crystal & space group & functional & shortest distance from Co to another atom [Å] \\
\hline
CoAsO4 & P2/m & r2SCAN+rVV10 & 1.898 \\